Simulation summary

When a PtSSe/ZrS2 van der Waals bilayer midway between AbC AbC and AbC BcA stacking, upper PtSSe layer with Se facing ZrS2, S facing vacuum and Pt in between (stacking listed bottom to top, anions in uppercase, layers strained to a common in-plane lattice constant) is calculated with r2SCAN+rVV10 (remark: not checked against measurements), the energy relative to AbC AbC stacking is 23.89 meV per unit cell, the interlayer spacing between the facing atomic planes is 3.191 Å and the electrostatic potential step (vacuum above minus below) is -649.7 mV.
When the PtSSe/PtSe2 heterobilayer (PtSSe on top, Se-Pt-S from the bottom) with the top layer slid 7/12 of the long cell diagonal from AbC CaB stacking (heterostructure strained to a common lattice, labels start at the bottom plane, capital letters mark anions, AbC AbC stacking sits at 1/3) is calculated with r2SCAN+rVV10 (remark: not checked against measurements), the energy relative to AbC AbC stacking is 16.37 meV per unit cell, the interlayer spacing between the facing atomic planes is 3.221 Å and the electrostatic potential step (vacuum above minus below) is -713.2 mV.
We ran DFT-LDA on a bilayer of ZrSSe (S-Zr-Se from the bottom) on HfSe2 in AbC CaB stacking (sites lettered from the bottom, anions in capitals, strained to a common lattice) (remark: not checked against measurements; rough, as the gap is nearly or fully closed) and found that its energy relative to AbC AbC stacking is 76.23 meV per unit cell, its interlayer spacing between the facing atomic planes is 3.399 Å and its electrostatic potential step (vacuum above minus below) is -146.2 mV.
We ran r2SCAN+rVV10 on a parallel bilayer of CdI2-type PbCl2 in AbC CaB stacking (stacking notation starts at the bottom, capitals mark anions) (remark: not checked against measurements) and found that its energy relative to AbC AbC stacking is 77.26 meV per unit cell and its interlayer spacing between the facing atomic planes is 3.678 Å.
When HfSSe/HfS2 heterobilayer (top/bottom) in AbC/CaB stacking, upper layer Se-Hf-S bottom to top (stacking listed bottom to top, anions in uppercase, layers strained to a common in-plane lattice constant) is calculated with DFT-LDA (remark: not checked against measurements), the energy relative to AbC AbC stacking is 77.29 meV per unit cell, the interlayer spacing between the facing atomic planes is 3.458 Å and the electrostatic potential step (vacuum above minus below) is 83.7 mV.
We ran optB86b-vdW on SnSSe/SnS2 heterobilayer (top/bottom) in AbC/CaB stacking, upper layer S-Sn-Se bottom to top (stacking listed bottom to top, anions in uppercase, layers strained to a common in-plane lattice constant) (remark: not checked against measurements; sensitive to the choice of valence shells) and found that its energy relative to AbC AbC stacking is 90.09 meV per unit cell and its interlayer spacing between the facing atomic planes is 3.659 Å.
When an AbC BcA-stacked parallel CaI2 bilayer (stacking notation starts at the bottom, capitals mark anions) is calculated with r2SCAN+rVV10 (remark: not checked against measurements), the energy relative to AbC AbC stacking is 3.21 meV per unit cell.